| Formula | Case | Theory | Remark | Defect segregation energy with respect to bulk HfO₂ (negative = bound) [eV] |
|---|---|---|---|---|
| migration of O vacancies along the (1̄01) twin boundary in the monoclinic phase of HfO₂ | Q = 0 | PBEsol | the same calculation in r2SCAN missed its lab check; not relaxed in its magnetic state | -0.16 |